r2SCAN predicts that an O atom (bonded to 1 In, 1 Ga and 1 Zn; to 2 In and 1 Ga without the defect; 3.60 Å from the defect) at an O vacancy (charge 0; the missing O was bonded to 2 In, 1 Ga and 1 Zn; nearest metals In at 1.8 Å, Zn at 1.9 Å, In at 2.3 Å, Zn at 3.2 Å and Ga at 3.2 Å) in amorphous oxide with a metal composition of In:Ga:Zn = 1:3:2 (remark: not checked against measurements; a learned potential made the glass; includes a lasting rearrangement of the glass; with the core hole its sign may differ) has an initial-state O 1s core-level binding energy shift relative to the O average in the defect-free film of -0.12 eV and an O 1s BE shift (initial state only, same atom, defective minus pristine) of -0.13 eV.